DFT results

PBE run on MgCd₂ZnTe₄ (No. 82) finished: formation energy from the elements = -0.56 eV/atom
r2SCAN run on LuSc₃Ga₂Al₂O₁₂ (No. 146) finished: formation energy from the elements = -3.22 eV/atom
PBEsol run on Cs4SnS4 (P-43m) finished: formation energy from the elements = -1.02 eV/atom
SevenNet-0+D3(BJ) (machine-learned potential) run on Sb₄Se₃Te₃ (No. 8), 2D form, thickness 1 layer finished: formation energy from the elements = -0.12 eV/atom